DFT results

[DFT (PBE)] Mo3O12Te (space group Pm) (remark: doubtful): mean density of states in a window of roughly ±0.4 eV centred on EF = 0.124 states/eV per atom